First-principles data

formula, system, method, remark, net Ir growth per cycle (400 °C) [atoms/nm²]
"thermal ALD of Ir on Ir(111) from Ir(acac)3, then H2O2", "doses: 10 Pa for 2 s then 100 Pa for 10 s, with 5 s purges, acac: acetylacetonate", a mean-field microkinetic model on rev-vdW-DF2 (worse than guessing on published processes), "this model missed its lab check; the model has no sink for the precursor's carbon, so any that stays limits growth; etching; that may be false, as this functional puts deposition too far uphill; the outcome rests on a by-product's vapour pressure, which is very unsure; etching may be this functional's error", -6.3